Crystal; Symmetry; System; Theory; Result
Ba2As; Fm-3m; neutral Ba-on-As antisite, supercell size: 24 atoms, chemical potential limit: As-rich; LDA; formation energy 6.21 eV
cobalt pyroborate (Co2B2O5); P-1; -; N12; largest spin moment on one atom 2.558 μB